| Crystal | Symmetry | Method | Result |
|---|---|---|---|
| LaAg2Zn4 | I4/mmm | r²SCAN | unscreened Drude plasma energy 4.81 eV; smallest eigenvalue of the unscreened plasma frequency tensor 4.44 eV; position of the lowest plasmon resonance 11.38 eV; plasmonic quality factor −ε1/ε2 at 633 nm 0.19; opaque-surface solar absorptance α_sol 35 %; daylight transmittance of a 10 nm film 16 % |
| Ag1 Ir1 Zn2 | No. 225 | r²SCAN | unscreened Drude plasma energy 7.17 eV; position of the lowest plasmon resonance 13.07 eV; plasmonic quality factor −ε1/ε2 at 633 nm 0.62; opaque-surface solar absorptance α_sol 30 %; daylight transmittance of a 10 nm film 33 %; average interband ε₂ between 800 and 2500 nm 19 |
| Ba3 Bi4 Zn2 | No. 12 | r²SCAN+rVV10 | unscreened Drude plasma energy 1.64 eV; smallest eigenvalue of the unscreened plasma frequency tensor 0.54 eV; position of the lowest plasmon resonance 10.64 eV; opaque-surface solar absorptance α_sol 60 %; daylight transmittance of a 10 nm film 26 %; width of the hyperbolic frequency range 0.22 eV |
| Se4 Ta1 Ti1 | No. 12 | r²SCAN+rVV10 | unscreened Drude plasma energy 3.47 eV; smallest eigenvalue of the unscreened plasma frequency tensor 1.23 eV; position of the lowest plasmon resonance 20.48 eV; opaque-surface solar absorptance α_sol 59 %; daylight transmittance of a 10 nm film 59 %; width of the hyperbolic frequency range 0.22 eV |
| Au1 Hf1 Pd6 | No. 123 | r²SCAN | unscreened Drude plasma energy 4.70 eV; smallest eigenvalue of the unscreened plasma frequency tensor 4.30 eV; position of the lowest plasmon resonance 9.03 eV; opaque-surface solar absorptance α_sol 40 %; daylight transmittance of a 10 nm film 17 %; width of the hyperbolic frequency range 0.00 eV |
| Al4 Hf1 La1 Ni2 | No. 38 | r²SCAN | unscreened Drude plasma energy 3.10 eV; smallest eigenvalue of the unscreened plasma frequency tensor 2.02 eV; position of the lowest plasmon resonance 14.79 eV; plasmonic quality factor −ε1/ε2 at 633 nm 0.03; opaque-surface solar absorptance α_sol 44 %; daylight transmittance of a 10 nm film 22 % |
| Ga1 Hf1 Ti2 | No. 123 | r²SCAN | unscreened Drude plasma energy 3.01 eV; smallest eigenvalue of the unscreened plasma frequency tensor 2.77 eV; position of the lowest plasmon resonance 17.48 eV; plasmonic quality factor −ε1/ε2 at 633 nm 0.15; opaque-surface solar absorptance α_sol 40 %; daylight transmittance of a 10 nm film 20 % |
| Ga1 Ir1 Ti2 | No. 216 | r²SCAN | unscreened Drude plasma energy 2.62 eV; position of the lowest plasmon resonance 17.16 eV; opaque-surface solar absorptance α_sol 49 %; daylight transmittance of a 10 nm film 14 %; average interband ε₂ between 800 and 2500 nm 8.5 |
| Co1 Ga2 Ru1 | No. 123 | r²SCAN | unscreened Drude plasma energy 4.61 eV; position of the lowest plasmon resonance 20.01 eV; plasmonic quality factor −ε1/ε2 at 633 nm 0.06; opaque-surface solar absorptance α_sol 44 %; daylight transmittance of a 10 nm film 27 %; average interband ε₂ between 800 and 2500 nm 29 |
| Ge2 Nb1 Ni9 | No. 123 | r²SCAN | unscreened Drude plasma energy 2.16 eV; smallest eigenvalue of the unscreened plasma frequency tensor 1.21 eV; position of the lowest plasmon resonance 17.44 eV; plasmonic quality factor −ε1/ε2 at 633 nm 0.24; opaque-surface solar absorptance α_sol 36 %; daylight transmittance of a 10 nm film 17 % |
| Au1 Ge3 La2 | No. 44 | r²SCAN | unscreened Drude plasma energy 3.55 eV; smallest eigenvalue of the unscreened plasma frequency tensor 3.04 eV; position of the lowest plasmon resonance 13.16 eV; opaque-surface solar absorptance α_sol 48 %; daylight transmittance of a 10 nm film 28 %; width of the hyperbolic frequency range 0.00 eV |
| Al2 Cu2 Ni2 Ti1 Zr1 | No. 115 | r²SCAN | unscreened Drude plasma energy 3.36 eV; smallest eigenvalue of the unscreened plasma frequency tensor 3.31 eV; position of the lowest plasmon resonance 15.62 eV; opaque-surface solar absorptance α_sol 48 %; daylight transmittance of a 10 nm film 30 %; width of the hyperbolic frequency range 0.00 eV |